DFT results

Bi5SbTe2S7 (Cm)
functional: LDA
remark: doubtful: it includes the strain energy of another functional's geometry
ΔE_mix vs. Cm Bi5SbTe9 and Cm Bi5SbS9: -10.93 meV per atom